## subsurface Cl interstitial at the Si-terminated NiSi2(111) surface, areal chlorine concentration 2.0 nm⁻², lowest-energy configuration with the atom 2.58–5.16 Å below the surface
rev-vdW-DF2 results
remark: a whole plane shifted sideways, so it may depend on the slab's size
largest displacement of a host atom: 0.76 Å
strain energy of the host lattice: 4.04 eV

## (111) surface of silicon with one H atop every top-layer Si atom, etch step F2(g) → F (on a further H) + F (on a further Si), with the surface's Si-H parted, which frees HF (the first reaction of F2 near the Si-Si back bond of (*Si)SiF3; once the site has reacted with 2 HF), surface unit cell of 1.15 nm²
HSE06-D3(BJ)//r2SCAN+rVV10 with a ωB97M-V cluster correction results
remark: not checked against measurements
reaction energy (from the separated reactants to the product): -6.96 eV

## CHCCCHO* dissociation into CCCHO* and CH* on Mo(110)
rev-vdW-DF2 results
remark: not checked against measurements
reaction energy (each species adsorbed separately): -0.43 eV

## ordered Sc0.125Al0.875N [Cm], As_N, chemically ordered alloy, 2a site, 4 Al neighbors, mean bond length 1.94 Å
DD-RSH-CAM results
distance from the As atom to its nearest neighbour, N (charge +6): 1.83 Å
displacement of the As atom from the lattice site (charge +6): 1.48 Å
distance from the As atom to its nearest neighbour, Al (charge +1): 2.32 Å
displacement of the As atom from the lattice site (charge +1): 0.09 Å
distance from the As atom to its nearest neighbour, Al (charge 0): 2.29 Å
displacement of the As atom from the lattice site (charge 0): 0.07 Å

## amorphous In2O3, In atom (bonded to 6 O; to 5 O without the defect; 2.58 Å from the defect) at interstitial H (charge +1; as a hydroxyl; nearest metals In at 2.5 Å, In at 2.6 Å, In at 2.7 Å, In at 2.7 Å and In at 2.7 Å)
HSE06 on r2SCAN geometries results
remark: such values missed their lab check, which had only other elements; a learned potential made the glass
quadrupole coupling C_Q of ¹¹⁵In: 118 MHz

## decomposition of the HCl adsorbate to Cl and H adatoms on aluminum-terminated RuAl(100)
rev-vdW-DF2 results
remark: this method missed its lab check; no saddle was found on the path
energy of the proposed path's top above the adsorbed reactant: 0.15 eV
energy of the proposed path's top relative to the gas-phase reactant: -0.14 eV

## Cu2O(100) with 5.6 bridging OH per nm² (a model of copper's native oxide), reaction O-H* + Ru(tmm)(CO)3 → O-Ru(CO)3(tmm·H)* (Ru(tmm)(CO)3 = tricarbonyl(trimethylenemethane)ruthenium) at a full inhibitor layer of 3-hexyne (bound by hexyne + H* → C6H11*; 2.8 per nm²), 1.43 nm² cell, gas at 10 Pa
transition-state theory on rev-vdW-DF2//r2SCAN+rVV10 results
remark: not checked against measurements; with estimated vibrations
log10 of the rate constant of the reaction from the adsorbed state in s⁻¹ (250 °C): -16.4

## amorphous InGaZnO4 of low density (5.53 g/cm³), In atom (bonded to 5 O; 3.96 Å from the defect) at an O vacancy holding two H (charge 0; as two H on metals; the missing O was bonded to 4 In; nearest metals In at 2.1 Å, In at 2.3 Å, In at 2.3 Å, In at 2.5 Å and Zn at 3.5 Å)
LAK on r2SCAN geometries results
remark: such values missed their lab check, which had only other elements; a learned potential made the glass; the structure isn't a minimum in HSE06
quadrupole coupling C_Q of ¹¹⁵In: -156 MHz

## anatase TiO2 supercell of 16 formula units with 1 Mg substituting for Ti and 2 F for O, most favorable arrangement found, no external stress
PBEsol results
remark: the same calculation in r2SCAN+rVV10 missed its lab check; these methods wrongly put other TiO2 phases below rutile
energy relative to the rutile phase: -36.1 meV per formula unit

## bare Cu(111), tricarbonyl(trimethylenemethane)ruthenium adsorbed on a full inhibitor layer of benzenethiol (bound by PhSH → C6H5S* + ½ H2; 5.4 per nm²), less one molecule per cell,, 1.48 nm² cell
transition-state theory on optB88-vdW//r2SCAN+rVV10 results
remark: not checked against measurements; with estimated vibrations
log10 of the rate constant of molecular desorption in s⁻¹ (150 °C): 12.3

## amorphous In-Ga-Zn-O (In:Ga:Zn = 4:2:3), O atom (bonded to 2 In, 1 Ga and 1 Zn; 2.95 Å from the defect) at an O vacancy (charge 0; the missing O was bonded to 2 In and 2 Zn; nearest metals In at 2.1 Å, Zn at 2.1 Å, Zn at 2.6 Å, In at 3.2 Å and In at 3.5 Å)
r2SCAN results
remark: not checked against measurements; a learned potential made the glass; it may ionize in a larger cell; includes a lasting rearrangement of the glass; with the core hole its sign may differ
initial-state O 1s binding-energy shift (relative to its element's mean in the defect-free film): 0.38 eV
initial-state O 1s binding-energy shift (relative to the same atom without the defect): 0.30 eV

## wurtzite Zn0.67Mg0.33O:Sn with 2.08% cation-site substitution and 2.08% of cation sites vacant for charge compensation, stress-free, Zn30Mg16SnO48 SQS supercell, one configuration, monodomain
r2SCAN results
remark: the same calculation in r2SCAN+rVV10 missed its lab check; linear only in small strains; functionals disagree widely
piezoelectric constant d33,f of a clamped film (along c): 13.80 pm/V